First-principles data

PET-OMat-S (machine-learned potential) gives Sn2Cu3Au3 [Amm2, orthorhombic] a volume of 18 Å³/atom.

MACE-MPA-0 (machine-learned potential) predicts that ZrNbN2 [P-6m2] has a volume of 11 Å³/atom.